First-principles data

HSE06-D3(BJ)//r2SCAN+rVV10 gives the etch step (*O)3SiF + FNO(g) → (*O)2SiF2 + *ONO (FNO breaking the Si-O back bond) on amorphous SiO2 with an areal fluorine density of 4.1 atoms/nm² (cleavage of the 1.64 Å bond of the Si initially coordinated by F at 1.56 Å and O at 1.61, 1.62 and 1.64 Å, cell area 1.45 nm²) (remark: one edge is a state of the slab's back; one patch of a glass that a learned potential made; one site of one small amorphous model; the surface is metastable, as it has a lower form) a calculated E_gap (thin slab, incl. surface states, before reaction) of 7.63 eV, a HOMO level of the slab before the etch step (E_vac = 0) of -9.82 eV, a slab conduction band minimum (CBM) including surface states, relative to vacuum, before reaction of -2.19 eV, a calculated electronic band gap of the thin slab in the transition structure, with surface states included of 3.88 eV and a calculated band gap of the thin slab with adsorbed products, including surface states of 4.98 eV. r2SCAN+rVV10 gives the etch step (*Si)2(*SiH)SiH + F2(g) → (*Si)2SiHF + *SiHF (F2 breaking the Si-Si dimer bond; biaxially strained by -2%) on Si(100)-(2×1), with one H on each dimer atom (1.14 nm² cell) (remark: its k-points omit Γ, so the gap may be too wide; the molecule's second half may instead land elsewhere or escape) a calculated band gap of the thin slab with adsorbed products, including surface states of 1.62 eV.